r²SCAN+rVV10 predicts that the (010) surface of NH4Mo6S12·3NH3 [Pc] has a γ_surf of 0.16 J/m^2. r2SCAN meta-GGA gives the (130) surface of Hf4N5 [I4/m] a γ_surf of 1.39 J/m^2. r2SCAN meta-GGA predicts that the (1 3 0) face of La4GeS2 [No. 63] has a workfunction of 2.77 eV. HSE06 hybrid DFT predicts that La3Y2Al3O12 [No. 230] has a theoretical min. direct gap of 4.99 eV. r2SCAN meta-GGA predicts that Cd2Zn2PSeSBr [Pc] has a crystallographic density D_x of 4.80 g cm⁻³, a decomposition energy (negative if stable) of 35 meV/atom and a cohesion energy of 2.59 eV atom⁻¹. r2SCAN meta-GGA gives Sm4Cd2PdPtO12 [No. 14] a crystallographic density D_x of 8.49 g cm⁻³ and a decomposition energy (negative if stable) of 14 meV/atom. r2SCAN meta-GGA gives YPt6Ga4 [P-6m2] a mean atomic volume of 17.3 Å3/atom. HSEsol gives MgHfF6 [Fm-3m] a theoretical E_gap of 9.79 eV.